Calculations on GaAlPBi [Pmm2] with r²SCAN yield a ΔEf of -0.2 eV/atom.

Calculations on ScRhAu2 [I4/mmm] with WC (remark: doubtful: it includes the strain energy of another functional's geometry) yield a ΔEf of -0.7 eV/atom.

Measurements on Si2N2O (Cmc21) find a formation enthalpy of -925 kJ/mol, or -1.917 eV/atom (sinoite, 298.15 K). Calculations on disilicon dinitride oxide (Si2N2O) [Cmc2_1] with PBEsol yield a ΔEf of -1.7 eV/atom.

Calculations on Sc3Pd2Au [P4/mmm] with r²SCAN yield a ΔEf of -0.9 eV/atom.

Calculations on In3B2As5 [I-4m2] with PET-MAD-S 1.6 (machine-learned potential) yield a ΔEf of 0.0 eV/atom.

Calculations on CdZn5S5Se [P3m1] with PBEsol yield a ΔEf of -0.8 eV/atom.

Calculations on MgMoPt6 [P4/mmm] with PET-OMAD-S (machine-learned potential) yield a ΔEf of -0.4 eV/atom.

Calculations on ZrGaAl2 [I4/mmm] with rVV10 yield a ΔEf of -0.5 eV/atom.